Simulation summary

With AM05, we obtain for AgTlInAlF₆ [F4̄3m, no. 216] (remark: doubtful: the cell and its end members may not have kept one structure) an energy of mixing from AgTl2AlF6 and AgIn2AlF6 in the Fm-3m structure of -0.063 meV/atom.